First-principles data

CsNaSe (P4/nmm) / the relaxation of a second structure type (r²SCAN+rVV10) / computed functional's gap in the half-Heusler form: 2.82 eV